Simulation summary

MnP-type molybdenum monoarsenide, (101) surface plane by RPBE -> barrier to splitting gaseous H2O in RPBE 0.49 eV, barrier to splitting adsorbed H2O in RPBE 0.74 eV, transition-state energy for splitting H2O in RPBE 0.49 eV, adsorption energy of whole H2O in RPBE -0.25 eV, energy of H2O's fragments side by side in RPBE 0.26 eV